Simulation summary

According to TASK on r2SCAN geometries, BP:C (F-43m, [C] = 1.3×10²¹ cm⁻³, 3.12% of the B sublattice) (periodic neutral impurities, r2SCAN lattice of the undoped host, spin-orbit coupling neglected) (remark: the same calculation in HSE06 missed its lab check) has an optical mass for the same number of electrons added to the frozen bands of the undoped host of 0.387 m0 and an unscreened Drude plasma frequency of the pure host with equivalent rigid-band electron doping of 2.19 eV.
At the rev-vdW-DF2 level, the surface reaction SiH₂I₂* → SiH₂I* + I* on silicon-terminated NiSi₂(111) precovered with 5.2 CH₂CHCH₂/nm² (surface cell area 1.15 nm²) (remark: this method missed its lab check on clean surfaces' barriers; the surface itself rearranges; the layer has a lower arrangement that the search missed; the barrier may be too high, as the path starts above the reactants' lowest state; the layer rearranges into a higher form than its reference, and a lower one may exist; the search may have missed a lower arrangement of the layer; only an estimate, as no saddle converged) shows an Ea from the adsorbed reactant of 1.76 eV and a reverse Ea relative to isolated adsorbed products of 2.03 eV.
According to ωB97M-V/SMD//B3LYP-D4, the first intermediate in the aqueous cleavage of the Si-O bond of Si(OH)2-O in the ring Si(OH)2O(SiH2O)4 (a cluster model of SiO2) by HF2⁻ with NH4⁺ (3 further explicit waters, etchant at 1 mol/L, its parts already together, associative path; at this point: adduct) has a Wiberg bond order (WBO) of the silicon–oxygen bond to the leaving group of 0.51, a charge of the central Si in Knizia's intrinsic atomic orbital scheme of 1.89 e, a q_IAO(leaving O) of -1.01 e and a bond order (Wiberg) of the new Si–F linkage of 0.49.
According to HSE06 on r2SCAN geometries, interstitial Li at the Ga core of the perfect 60° dislocation in GaP (F-43m) (Burgers vector 1/2⟨110⟩, line along ⟨110⟩, glide plane (111), core structure: glide set, with a 5/7 ring and a single period, one defect per 15.4 Å of line) (remark: the same calculation in r2SCAN missed its lab check in Si; the core shifts or is rebuilt, so it depends on the defects' spacing; includes the potential of a charged line, which depends on the cell) has a dislocation binding energy with the Fermi level at the middle of the band gap, positive if attractive, defect charge +1 in the bulk and -1 at the dislocation core of 0.08 eV and an Eb to the dislocation (q = +1, Eb > 0 attractive) of -0.01 eV.
At the r2SCAN+rVV10 on rev-vdW-DF2 geometries level, an ordered monolayer of the sulfonic acid C18H38O3S (R-SO3H → RSO3* + H*, R = octadecyl, H* on a surface anion) on clean β-Ga₂O₃(010) slab (remark: not checked against measurements; the uncoated surface has a lower, rebuilt form; a small difference, which magnifies errors) shows a reaction energy per additional molecule as coverage goes from 1.46 to 2.91 nm⁻² (negative if favourable) of -4.2 eV and a reaction energy per additional molecule as coverage goes from 2.91 to 4.37 nm⁻² (negative if favourable) of -4.1 eV.
According to r2SCAN+rVV10, (In, P) co-doped rutile TiO₂ with 1 In and 1 P on Ti sites in 16 formula units (most stable configuration found, cell and ions fully relaxed, Cm symmetry) (remark: not checked against measurements) has an average Ti bond length of 1.949 Å, a minimum first-shell bond length R_min of Ti of 1.826 Å, an effective number of neighbours coordinating titanium of 5.8, a largest titanium shift from the ideal position of 0.14 Å, an average P bond length of 1.662 Å and a minimum first-shell bond length R_min of P of 1.593 Å.
According to harmonic transition-state theory on r2SCAN+rVV10//rev-vdW-DF2, CHCHC* splitting into CHC* and CH* on the (110) facet of D0₂₃-ZrAl₃, Al-terminated (remark: the same calculation in rev-vdW-DF2 missed its lab check on barriers) has a decadic logarithm of the forward rate coefficient in s⁻¹ at 200 °C of -0.3, a decadic logarithm of the forward rate coefficient in s⁻¹ at 300 °C of 2.0, a decadic logarithm of the forward rate coefficient in s⁻¹ at 400 °C of 3.7 and a log10 kb (s⁻¹ per site, unit coverages) at 300 °C of 5.1.
According to CCSD(T) with measured sublimation enthalpies and rev-vdW-DF2's formation energy of the solid, the reaction 5 Ti(CH3)Cl3(g) + 7 Si3H8(g) → Ti5Si3(s) + 3 SiH3CH3(g) + 15 SiH3Cl(g) + 2 CH4(g) has an enthalpy of reaction at 298 K of -6.56 eV.
At the ωB97M-V/SMD//B3LYP-D4 level, the wet-etch scission of the Si-Si bond of the boron-doped silicon model cluster Si(OH)₃-SiH₂BH₃⁻ by OH⁻ (3 additional explicit water molecules, 1 M etchant, associative mechanism) (remark: this method missed its lab check; the change with temperature is unreliable; continuum solvation is poor at so high a charge) shows a Δ‡G at 80 °C (greatest increase from the reactants or any preceding local minimum) of 89.3 kJ/mol and a log₁₀(k_TST/s⁻¹) per bond (80 °C, [etchant] = 1 M) of -0.3.
At the HSE06 on r2SCAN+rVV10 geometries level, 2D SiS (monolayer, SnS prototype) (structure relaxed starting from a polar configuration) (remark: not checked against measurements; another form is lower than the polar one) shows a calculated Eg of 2.09 eV.
At the HISS level, the silicon-vacancy pair (Si_As–V_Ga) in cubic GaAs (M_tot = 0 μ_B at q = 0, M_tot = 1 μ_B at q = -1) (remark: it has rearranged away from the named sites; the same atoms are lower as another defect; one charge is never the lowest (negative U); this method missed its lab check) shows an acceptor ionization energy (0/-1) of 0.59 eV and a charge-state transition level (0/-1) under the CBM of 1.12 eV.
At the DFT (PBEsol) level, Ga at the Mo(110)/TiN(111) coincidence interface with N-terminated TiN (1 solute per 0.98 nm², 14:13 surface unit cell match, twist angle 0.8°, TiN strain 0.2% and -2.7%) (remark: the same calculation in r2SCAN missed its lab check; an idealized interface, with no sites tried inside the TiN; the fracture surfaces are metastable) shows a Δ(2γ_int) per solute atom in the Rice-Wang model, solute on the Mo fracture surface (negative = embrittling) of -1.29 eV.
According to HSE06 hybrid DFT, B on N's site in BN (F-43m) (charge +3, spin 1/2, about C1 symmetry, nucleus: N with 5 B at 1.58 to 1.71 Å, 1.7 Å from the atom with the most spin) (remark: this charge is never the stable one) has a principal component of A(¹⁴N) with the smallest absolute value of 5.04 MHz, an intermediate-magnitude principal value of the ¹⁴N hyperfine tensor of 5.07 MHz, a largest-magnitude principal value of the ¹⁴N hyperfine tensor of 12.1 MHz and a part of the ¹⁴N hyperfine constant a_iso due to core-electron spin polarization of -1.74 MHz.
According to PBEsol (partly with r2SCAN force constants) + T-matrix and Boltzmann transport, indium-site gadolinium (Gd_In) in ZnInGaO₄ (R3m, #160) (ordered supercell, charge state 0, isotropic average) (remark: the same calculation in r2SCAN missed its lab check; the real, disordered material conducts heat much less well) has a n_defect for a 10% reduction in κL at 300 K of 1.2e+20 cm^-3.
According to r2SCAN on HSE06 geometries, the lithium-lithium pair (Li_Mg–Li_Mg) in MgO (Fm3̄m, #225) (charge -1, spin 1/2, about C2v symmetry, nucleus: O with 6 Mg at 2.10 to 2.17 Å, 2.78 Å from the atom with the most spin) (remark: HSE06, which gave the structure, may spread the hole too far) has a ¹⁷O quadrupolar coupling constant CQ of -2.11 MHz and an atomic spin population (Voronoi partitioning) of 0.110 electrons.
At the rev-vdW-DF2 level, the band of the skeletal bend at CH bonded to two C (mixed with the skeletal bend at C bonded to two C and Si; the 4th highest in wavenumber of 4 such; one mode per cell) at the reacting site after the step O-H* + SiPh(OMe)3 → O-SiPh(OMe)2* + MeOH on hydroxyl-covered (0001) face of alpha-Al₂O₃ with 15.3 bridged OH groups/nm² (cell area 1.4 nm²) (remark: such values missed their lab check in r2SCAN+rVV10; the product may have lower forms) shows a harmonic vibrational wavenumber ν̃ of 389 cm^-1.
According to RPBE//rev-vdW-DF2, the reaction NiCl₂* + B* → NiCl* + BCl* on the Ni(111) surface (remark: the saddle is only one stage's, and another may be higher; a lower path, on which other bonds change too, may exist; DFT didn't follow the whole path) has an activation energy relative to the separately adsorbed reactants of 0.41 eV.
According to PBEsol ΔSCF on HSE06 geometries, an O atom (bonded to 2 Hf at 1.90 to 1.94 Å with an angle of 137°; 2.7 Å from the defect's centre; 0.9 Å into the monoclinic HfO2 from the interface) at an O vacancy (charge 0; 3.5 Å into the monoclinic HfO2 from the interface) in a stack of monoclinic HfO2(001) on amorphous SiO2 (remark: atoms' shifts narrowly missed their lab check; one small model of the interface) has an O 1s core-level shift (CLS) referenced to the same atom in the defect-free cell of -0.03 eV, an O 1s ΔBE, initial-state part (with defect minus without, same atom) of 0.11 eV and a final-state relaxation contribution to the O 1s BE shift vs. the same atom with no defect of -0.14 eV.
At the r2SCAN-D4//ωB97X-D3(BJ) level, gaseous CoFCl2 (name: dichlorofluorocobalt) (remark: not checked against measurements; this method's vertical and adiabatic electronic energies are in an impossible order, so at least one is poor) shows a vertical IP of 11.09 eV and a first adiabatic ionization energy (cation relaxes to a rearranged structure) of 11.64 eV.
At the r2SCAN+rVV10 on r2SCAN geometries level, Rh_i in amorphous La₂O₃ (q = +1 e, Fermi level in mid-gap, arithmetic mean over the global-minimum sites of the cells) (remark: not checked against measurements; a learned potential made the glass; the glass settled further in some cells) shows an E_sol (ref. bulk Rh) of 0.87 eV and a dissolution energy with respect to a free Rh atom of -4.92 eV.
According to PBE0-D3(BJ), the gas-phase reaction AlMeCl2 + NH3 → AlCl2(NH2) + CH4 (remark: not checked against measurements) has a reaction entropy at 298 K and 1 bar of -27 J/(mol K).
At the harmonic transition-state theory on rev-vdW-DF2 level, the reaction Ru(Me-amd)2(CO)2* → Ru(CH3NC(CH3)NCH2)(Me-amd)(CO)2* + H* on Ru(10-15) precovered with 5.9 CH3 per nm² (1.69 nm² cell, Me-amd: N,N'-dimethylacetamidinate) (remark: this method missed its lab check on clean surfaces' barriers; the layer rearranges into a higher form than its reference, and a lower one may exist; the search may have missed a lower arrangement of the layer; may be too fast, as any rise to the separated fragments isn't counted) shows a decadic logarithm of the forward rate coefficient in s⁻¹ at 200 °C of 3.3, a decadic logarithm of the forward rate coefficient in s⁻¹ at 300 °C of 5.1, a decadic logarithm of the forward rate coefficient in s⁻¹ at 400 °C of 6.4 and a log10 of the reactive sticking probability at 300 °C, assuming no blocking by the layer of -4.9.
According to B2GP-PLYP-D3(BJ)//ωB97X-D3(BJ), gaseous Cu(acac)(py) (name: (acetylacetonato)(pyridine)copper) (remark: not checked against measurements; the double hybrid and the other functionals disagree) has a vertical IP of 7.47 eV and an IP_ad of 6.96 eV.
At the HISS level, the nitrogen-vacancy–fluorine complex near the interface of Si₃N₄-capped polar GaN (GaN(0001)/a-Si₃N₄, Ga face, interface 1, distance 5.1 Å into a-Si₃N₄) (remark: one site in one model; a metastable level in HSE06; includes a wider rearrangement of the stack; the same calculation in HSE06 missed its lab check) shows a thermodynamic charge transition level ε(+1/0) referenced to the GaN valence band maximum of 2.66 eV.
According to transition-state theory on r2SCAN+rVV10, a lone Mg adatom at a step of Au(100) whose edge runs along a close-packed row (remark: this method missed its lab check on barriers) has a k_hop,down per path (T = 25 °C) of 0.0026 s⁻¹, a k_hop,down per path (T = 100 °C) of 3.3 s⁻¹, a k_hop,down per path (T = 250 °C) of 11000 s⁻¹ and a k_hop,down per path (T = 400 °C) of 1e+06 s⁻¹.
At the ωB97M-V//ωB97X-D3(BJ) level, the gas-phase ion-pair formation e⁻ + Pt(CO)2(NMe3) → Pt(CO)2⁻ + NMe3⁺ + e⁻ (remark: not checked against measurements) shows a thermochemical threshold at 0 K of 7.51 eV.
At the TASK on r2SCAN geometries level, cubic BN (F-43m) doped with Be on 6.25% of the B sites (5.3×10²¹ cm⁻³) (periodic neutral impurities, r2SCAN lattice of the undoped host, spin-orbit coupling neglected) (remark: not checked against measurements) shows a hole Fermi energy (Ev − EF) with the acceptors replaced by host atoms and their holes compensated by jellium of 0.516 eV.
According to LAK ΔSCF on r2SCAN geometries, an O atom (neighbours Ga at 1.86 Å (which has 4 O), Ga at 1.90 Å (5 O), Ga at 1.99 Å (5 O)) in amorphous gallium zinc oxide with an atomic Ga:Zn ratio of 5:1 (sample 5, generated by quenching, no defect introduced) (remark: not checked against measurements; a learned potential made the glass) has an O 1s chemical shift in binding energy, referenced to the average of all O sites in the defect-free film of 0.26 eV.
According to r2SCAN meta-GGA, sp²-bonded a-BN with one extra Sc atom (mean of per-cell minimum-energy sites) (remark: not checked against measurements; the glass is a bond-switching model; charge or spin leaves the guest in some cells; the guest binds to a flaw of the glass in some cells; inside a band) has a charge-state transition level (+3/+2) referenced to the VBM of -0.61 eV.
At the HSE06 + transition-state theory with a kT/h prefactor level, a Si dangling bond (backed by two Ge and one Si) near the interface of HfO2/SiO2 on Si0.75Ge0.25(001) strained to Si (0.6 Å into the Si0.75Ge0.25 from interface 4, the lower (001) face of Si0.75Ge0.25 against SiO2, total charge -1, reaction: Si-H → bare Si + H in a nearby bond) (remark: one path at one site in one model; the bonds that change differ from those named; this method missed its lab check) shows a base-10 logarithm of the reverse rate constant (s⁻¹) including zero-point energy at 125 °C of 8.2 and a base-10 logarithm of the reverse rate constant (s⁻¹) including zero-point energy at 400 °C of 10.3.
At the ωB97M-V//r2SCAN+rVV10 level, the ligand transfer F* + TiCl4 → Cl* + TiFCl3, which hands Cl to a top Y atom (originally bonded to 8 F) on YF3(010) (1.66 nm² cell) (remark: not checked against measurements) shows a ΔE of the deepest bound state found vs. the separated reactants of -1.37 eV and an energy change from the most tightly bound state found to the separated products of 1.21 eV.
According to r2SCAN+rVV10, the band of the O-H stretch of hydrogen-bonded OH bonded to two Hf (the 3rd highest in wavenumber of 3 such; one mode per cell) at the reacting site before the step O-H* + (O)2HfCl2* → (O)3HfCl* + HCl (earlier: HfCl4 binds at O-H and loses Cl as HCl, then the grafted group loses Cl as HCl to another O-H; one surface proton had also moved) on hydroxylated monoclinic HfO2(001), with 7.6 bridging OH per nm² (1.1 nm² cell) (remark: such values missed their lab check in r2SCAN+rVV10; rough for a hydrogen-bonded group) has a fundamental frequency in the Morse oscillator model of 2702 cm^-1.